GGA-PBEsol predicts that Ba₂NF (P3̄m1, trigonal) ((0001) plane strained biaxially by +4.5%, remaining dimensions unchanged) has a hole effective mass (harmonic mean over directions) of 2.461 m_e and a mean in-plane stress (negative in compression) of 5.126 GPa. GGA-PBE gives MgZnO2 (R3m) (remark: doubtful) a hole effective mass (harmonic mean over directions) of 0.717 m_e. GGA-PBEsol gives GeSi₇C₈ (P3m1, trigonal) a hole effective mass (harmonic mean over directions) of 0.617 m_e. SCAN gives InGa₂AlO₆ (R3, rhombohedral) (ε_[11̄00] = -0.5%, uniaxial) (remark: doubtful) a hole effective mass (harmonic mean over directions) of 1.747 m_e. DFT-LDA gives TaVO₅ (P2/m, monoclinic) (P = 15 GPa) a hole effective mass (harmonic mean over directions) of 2.019 m_e. DFT-LDA predicts that InF₃ (Pm3̄m, cubic) ((001) plane strained biaxially by -3.6%, remaining dimensions unchanged) (remark: doubtful) has a hole effective mass (harmonic mean over directions) of 2.886 m_e. r²SCAN predicts that LaBiV₂O₈ (I4̄m2, tetragonal) has a hole effective mass (harmonic mean over directions) of 1.579 m_e. GGA-PBEsol predicts that Ca₂Cl₃Br (P6̄m2, hexagonal) (remark: doubtful) has a hole effective mass (harmonic mean over directions) of 3.617 m_e.